| crystal | system | theory | remark | switching barrier [meV per 8-atom cell] |
|---|---|---|---|---|
| NbOI<sub>2</sub>-structured monolayer NbOBr<sub>2</sub> | biaxially strained by +1%, homogeneous polarization reversal with the lattice clamped | r2SCAN+rVV10 | not checked against measurements | 39.72 |